First-principles data

| Crystal | Symmetry | System | Functional | Result |
|---|---|---|---|---|
| NaZnSb | P4/nmm | neutral Na self-interstitial, under -1.5% of biaxial strain in the (001) plane, 24-atom cell | TPSS | mean density of states in a window of roughly ±0.4 eV centred on E_F 0.166 states/eV per atom |
| (112̄0) CsRbHCl surface | R3m | 9.1 Å film | LDA | calculated band gap 2.68 eV |
| MgZrNb₂O₈ | C2 | neutral Mg-on-Nb antisite defect (site 2 of 2), 24-atom cell | AK13 | calculated largest eigenvalue gap in the neighborhood of the Fermi level 2.277 eV; calculated HOMO-LUMO gap 0.000 eV |
| Nb3WCo2 | P4/mmm | - | r²SCAN+rVV10 | mean density of states in a window of roughly ±0.4 eV centred on E_F 0.613 states/eV per atom; spin polarization P close to the Fermi level 34.18 %; largest atomic spin magnetic moment 1.675 μB |
| (001) Nb₂Mo₃Si₁₀ surface | Fmmm | 11.4 Å film | PBEsol | calculated band gap 0.00 eV |
| Nb₆IrAu | Pm3̄ | - | LDA | calculated band gap 0.00 eV |
| CaAl2Te4 | I422 | - | mTASK | calculated minimum vertical band gap 3.040 eV |
| IrCo | R3̄m | - | PBEsol | net spin moment 0.82 μB per atom |
| (010) Ga₂Al₃As₅ surface | Cm | 6.0 Å film | HSE06 | surface formation energy 0.81 J/m2 |
| EuCrO4 | I41/amd | (100) surface, 7.3 Å film | r2SCAN | net spin moment 1.17 μB per atom |
| Hf₅CN₄ | I4/mmm | neutral Hf monovacancy (next to 4 C and 2 N), 50-atom cell, from the pure elements | r2SCAN | E_form 4.77 eV |
| Cs2KI3 | P-3m1 | (11-20) surface, 7.9 Å film | EV93 | electron affinity χ 1.74 eV |